| crystal | space group | case | method | defect formation enthalpy ΔH_f [eV] |
|---|---|---|---|---|
| tetragonal ThRu2Ge2 | I4/mmm, tetragonal | neutral thorium vacancy (V_{Th}), 25-atom cell, from the pure elements | PET-OMat-S (machine-learned potential) | 4.16 |
| Mg2GeSiO6 | R3 | neutral Ge-on-Mg antisite (site 1 of 2), 40-atom cell, from the pure elements | PBE | 5.28 |